Computed values

With HSE06, we obtain for rhombohedral ZnGa2Se2 [R-3m, rhombohedral] (remark: doubtful: it relaxed to a cell whose proportions differ from the given one's by over 8%) an enthalpy of formation of -0.36 eV per atom.
Calculations on monoclinic Sn2Si2CGe3 [Cm, monoclinic] with PBEsol yield an enthalpy of formation of 0.25 eV per atom.
With rVV10, we obtain for rhombohedral MgCd4S2Se3 [R3m, rhombohedral] (remark: doubtful: it includes the strain energy of another functional's geometry) an enthalpy of formation of -0.76 eV per atom.
Calculations on Li2BaS2 [P-3m1] with PBEsol yield an enthalpy of formation of -1.63 eV per atom.
Calculations on tetragonal BaFe2PAs [I4mm, tetragonal] with MS-PBEl yield an enthalpy of formation of -0.59 eV per atom.
Calculations on trigonal NaAuCdS2 [P3m1, trigonal] with AM05 yield an enthalpy of formation of -0.49 eV per atom.
Calculations on SrZrO2S [P4mm] with PBEsol yield an enthalpy of formation of -2.92 eV per atom.
Calculations on tetragonal TiNbZn2 [P4/mmm, tetragonal] with PBEsol yield an enthalpy of formation of -0.17 eV per atom.
With PBEsol, we obtain for Sn2Si3 [R3m] an enthalpy of formation of 0.14 eV per atom.
Calculations on trigonal CaSn2Te3 [P-3m1, trigonal] with HSE06 (remark: doubtful: it includes the strain energy of another functional's geometry) yield an enthalpy of formation of -0.76 eV per atom.
With r2SCAN, we obtain for CuGaSeS [I212121] an enthalpy of formation of -0.65 eV per atom.
Calculations on trigonal BaCaAu2P2 [P-3m1, trigonal] with r2SCAN yield an enthalpy of formation of -1.03 eV per atom.